Computed values

When interstitial O at the asymmetric 48.9° Σ51 (1 -4 0)/(-10 -2 7) grain boundary in bcc Mo (site no. 3 of 121 in order of increasing energy from a machine-learning potential, 0.81 solutes per nm²) is calculated with DFT-PBEsol (remark: not checked against measurements; the solute changed the boundary's structure), the segregation energy from its most stable site in bulk Mo (negative if bound) is -2.73 eV. When Ni substituting for Sc at the (111) antiphase boundary in Al3Sc (#221) (displacement vector 1/2[1-10]) is calculated with r²SCAN (VASP), the Bader charge of Ni (on the site nearest the fault plane) is -1.7 e, the shortest Ni-Al distance (on the site nearest the fault plane) is 2.457 Å, the displacement of Ni off its site (on the site nearest the fault plane) is 0.52 Å, the Bader charge of Ni (far from the fault) is -2.1 e, the shortest Ni-Al distance (far from the fault) is 2.396 Å and the displacement of Ni off its site (far from the fault) is 0.78 Å. When the Σ59 (7-13)[11-2] symmetric tilt grain boundary in CsCl-type NiAl is calculated with DFT-PBEsol (remark: not checked against measurements), the grain boundary energy is 1.223 J/m². We ran scalar-relativistic Hartree-Fock on an isolated neutral Fe–In atom pair (unrestricted formalism, lowest electronic state obtained) (remark: unlike r2SCAN's) and found that its net number of unpaired spins (2 Å apart) is 7.